{"formula": "HfTi3O8", "sg": "I-42m", "xc": "PBE", "remark": "doubtful: the cell and its end members may not have kept one structure", "energy of mixing ΔE_mix (reference states: HfO2 and TiO2, both in space group P42/nmc) [meV atom⁻¹]": -10.95}